Simulation summary

Cs6FeMo2O10 in P-1, triclinic was studied in r2SCAN+U, where its formation energy from the elements equals -1.96 eV atom⁻¹.
Mn3AlC in Pm-3m was studied in DFT (PBE), where its formation energy from the elements equals -0.18 eV atom⁻¹.
AgBa2O3 in Immm, orthorhombic was studied in DFT (r2SCAN), where its formation energy from the elements equals -2.04 eV atom⁻¹.
Within DFT (r2SCAN), Li2Fe5S8 in P1 is found to have a formation energy from the elements of -0.73 eV atom⁻¹.
Within r2SCAN+rVV10, O2Se in P1, triclinic is found to have a formation energy from the elements of -0.71 eV atom⁻¹. In experiments on O2Se (P42/mbc), the formation enthalpy is -225.4 kJ/mol (298 K).
Within DFT (r2SCAN), LiMgAuSn in F-43m is found to have a formation energy from the elements of -0.36 eV atom⁻¹.
Al3Ga3N2O6 in R-3m, rhombohedral was studied in DFT (r2SCAN), where its formation energy from the elements equals -2.19 eV atom⁻¹.
RbNaTe in Pbca was studied in DFT (r2SCAN), where its formation energy from the elements equals -1.17 eV atom⁻¹.
Within DFT (r2SCAN), AlCoFe in P-3m1, trigonal is found to have a formation energy from the elements of -0.28 eV atom⁻¹.
Ti2CrC3 in P-3m1 was studied in DFT (r2SCAN), where its formation energy from the elements equals -0.61 eV atom⁻¹.
BeCu2Mg2Si in Cmcm, orthorhombic was studied in DFT (r2SCAN), where its formation energy from the elements equals -0.15 eV atom⁻¹.
Within r2SCANh, orthorhombic AgNbO3 in Pbcm, orthorhombic is found to have a formation energy from the elements of -2.10 eV atom⁻¹.
CuK4O4 in I4/m, tetragonal was studied in DFT (r2SCAN), where its formation energy from the elements equals -1.13 eV atom⁻¹.
NbS2V in P21/m, monoclinic (no spin) was studied in DFT (r2SCAN), where its formation energy from the elements equals -1.07 eV atom⁻¹.
Ti3Ni3Si2B in P-62m was studied in DFT (PBE), where its formation energy from the elements equals -0.70 eV atom⁻¹.
Within DFT (PBE), Ba2Cl6Mn in Fm-3m, cubic is found to have a formation energy from the elements of -2.02 eV atom⁻¹.
AuNa3O2 in Ibam, orthorhombic was studied in DFT (r2SCAN), where its formation energy from the elements equals -1.20 eV atom⁻¹.
Within DFT (r2SCAN), BaMg in Pm-3m, cubic is found to have a formation energy from the elements of -0.05 eV atom⁻¹.
CsOH in Cmc21 was studied in DFT (PBE), where its formation energy from the elements equals -1.28 eV atom⁻¹. In experiments on CsOH (Cmcm), the formation enthalpy is -100.2 kcal/mol, or -1.448 eV/atom (298 K).
CdO4S in P6222, hexagonal was studied in DFT (r2SCAN), where its formation energy from the elements equals -1.51 eV atom⁻¹. Experimentally, CdO4S (Pmn21) has a formation enthalpy of -933.4 kJ/mol, or -1.612 eV/atom (single crystal, 298 K).
FeO9V3 in Pnma, orthorhombic was studied in r2SCAN+U, where its formation energy from the elements equals -2.15 eV atom⁻¹.
(C2H8N)2(Br2)Cl2 in C2/m was studied in r2SCAN+rVV10, where its formation energy from the elements equals -0.35 eV atom⁻¹.
SrCrRhO4 in P21/m was studied in r2SCAN+U, where its formation energy from the elements equals -2.16 eV atom⁻¹.
Within r2SCAN+rVV10, F2OPu in Cmc21, orthorhombic is found to have a formation energy from the elements of -3.77 eV atom⁻¹.